DFT results

Crystal	Space group	System	Theory	Remark	Formation enthalpy [eV per atom]
MnRu3Al2	P4/mmm	-	N12	not the ground state; doubtful: it includes the strain energy of another functional's geometry	-0.4
TiCo4Ni	F-43m, no. 216	-	DFT (PBEsol)	-	-0.1
SnSi7C2Ge6	R3m, no. 160	-	BEEF-vdW	-	0.3
Fe6GaGe	P4/mmm, no. 123	-	SevenNet-0 (machine-learned potential)	-	-0.2
Ag2AlFeCl6I2	P1	spins ferromagnetic	DFT (PBEsol)	-	-0.8
LaLiGa	P63/mmc, no. 194	-	DFT-LDA	-	-0.4
SrLaSn4	P2/m	-	WC	-	-0.6
CrRh4RuAl2	P4/mmm, no. 123	-	SevenNet-l3i5 (machine-learned potential)	-	-0.5
CrBrI2	Amm2	-	SevenNet-l3i5 (machine-learned potential)	not the ground state; doubtful: it includes the strain energy of another functional's geometry	-0.6
SrCoAl2	Cmcm, no. 63	-	r2SCAN meta-GGA	-	-0.2
Ag4InGaB2S8	C2, no. 5	-	r2SCAN meta-GGA	-	-0.5
Pb2Sn2S3Te	Pmm2	-	BEEF-vdW	-	-0.5
TaMoCo10	R-3, no. 148	-	SevenNet-l3i5 (machine-learned potential)	-	0.0
Ba2TlSbO6	R-3, no. 148	-	HSE06 hybrid DFT	-	-1.9
CsRbZnH4	Cmcm	-	r2SCAN meta-GGA	-	-0.2
BaAgCl6	R-3m	-	DFT-LDA	-	-1.4